DFT results

vdW-DF run on FePtPd6 (Cmcm) finished: mean density of states in a window of roughly ±0.4 eV centred on EF = 1.132 states/eV per atom, spin polarisation near the Fermi level = -26.66 %, highest spin moment of any atom = 3.364 μB